TiAsPO6F2 in P3m1 | rVV10 | highest zone-centre vibration of the computed cell: 1050 cm⁻¹
SiO₂ in I4̄2d | DFT (r2SCAN) | highest zone-centre vibration of the computed cell: 1130 cm⁻¹
Sn₂S₃Te in P3̄m1 | rVV10 | highest zone-centre vibration of the computed cell: 276.8 cm⁻¹
HfSn₃S₈ in P3̄m1 | r²SCAN+D3(BJ) | highest zone-centre vibration of the computed cell: 339.5 cm⁻¹ | energy of mixing from HfS2 and SnS2 in the P-3m1 structure: 47.98 meV/atom